Simulation summary

Formula; Case; Method; Remark; Result
w-CoO(0001) with a bridging OH density of 5.7 × 10¹⁴ cm⁻² (Co native oxide model); "reaction [C5H7O2]* + MoCl5 → Cl* + [C5H7O2]MoCl4* at a full inhibitor layer of acetylacetone (enol) (bound by Hacac + OH* → C5H7O2* + H2O; 2.8 per nm²), 1.40 nm² supercell, gas pressure 10 Pa"; transition-state theory on rev-vdW-DF2//r2SCAN+rVV10; "not checked against measurements; from a constrained structure, not a true saddle; its electronic state is in doubt; this method nearly closes the oxide's gap; with estimated vibrations"; log10 of the first-order rate constant for reaction of the adsorbed species, in s⁻¹, at 400 °C -5.8
gaseous BiCl2; name: bismuth dichloride; ωB97M-V//ωB97X-D3(BJ); -; "contribution of bismuth 6p atomic orbitals to the molecular orbital holding the excess electron in the relaxed anion 84 %; contribution of chlorine 3p atomic orbitals to the molecular orbital holding the excess electron in the relaxed anion 14 %; root-mean-square orbital radius r_rms of the excess electron (relaxed anion) 1.9 angstrom"